- atomic Cl adsorbed on 4H-SiC(0001), with one H on each top Si atom, coverage 1.02 per nm², reacted: HCl (with H from the surface, unbound): r2SCAN+rVV10 nonlocal dispersion contribution to the adsorption energy -0.09 eV